TiPtAl5 [P4/mmm], neutral Al vacancy (12-fold site), 28-atom cell | TM | density of states N(E) averaged over approximately EF ± 0.4 eV: 0.431 states/eV per atom
Pt2Pd3Cu [P4/mmm], neutral N interstitial, 54-atom cell | DFT-r2SCAN | density of states N(E) averaged over approximately EF ± 0.4 eV: 1.166 states/eV per atom
ScPt5Pd2 [C2/m], Ni substituting for Pt (next to 8 Pt and 4 Sc), 1 in 20 | HSE12s | density of states N(E) averaged over approximately EF ± 0.4 eV: 0.499 states/eV per atom | degree of spin polarisation around EF: -23.07 % | total spin magnetic moment of the cell: 6.181 μB | max. atomic spin moment ms: 1.576 μB
Al5PdZr [P4/mmm], Ni_Pd center, 1 in 4 | vdW-DF3-opt1 | density of states N(E) averaged over approximately EF ± 0.4 eV: 0.390 states/eV per atom
Zr3O2 [R-3c] | DFT-HSE06 | density of states N(E) averaged over approximately EF ± 0.4 eV: 0.172 states/eV per atom
Ta2ZrN [P4/nmm] | DFT-HSE06 | density of states N(E) averaged over approximately EF ± 0.4 eV: 0.466 states/eV per atom
Al3Cu7Ru2 [P3m1], V_Cu^{×} center (next to 4 Al, 7 Cu and 3 Ru), 36-atom cell | MS1 | density of states N(E) averaged over approximately EF ± 0.4 eV: 0.487 states/eV per atom
Pd4RuTi3 [P4/mmm] | DFT-PBEsol | density of states N(E) averaged over approximately EF ± 0.4 eV: 0.564 states/eV per atom
IrTaSi [Pnma], Sb_Si center, 1 in 8 | HISS | density of states N(E) averaged over approximately EF ± 0.4 eV: 0.188 states/eV per atom
Hf2TaSSe5 [P3m1] | HSE12s | density of states N(E) averaged over approximately EF ± 0.4 eV: 0.222 states/eV per atom
SnInAuZr [Pmmm], V_Zr^{×} center, 32-atom cell | DFT-HSE06 | density of states N(E) averaged over approximately EF ± 0.4 eV: 0.335 states/eV per atom
infinite-layer SrCuO2 [P4/mmm], Na substituting for Sr, 1 in 8 | r2SCAN+SOC | density of states N(E) averaged over approximately EF ± 0.4 eV: 0.218 states/eV per atom